Formula & Case & Method & Wiberg bond index (WBI) for Y–O(carboxyl) & Wiberg index of the yttrium–amine nitrogen bond & Smallest Y–O(water) Wiberg bond index (WBI) & Greatest Y–O_w Wiberg index among the water ligands \\
\hline
[Y(C2H4NO2)(H2O)6]²⁺ in aqueous solution & dodecahedral, singlet, ligand bound by 1 amine N and 1 carboxyl O; ligand, in any protonation state: glycinate & ωB97M-V/SMD//B3LYP-D4 with no outer waters & 0.44 & 0.31 & 0.29 & 0.32 \\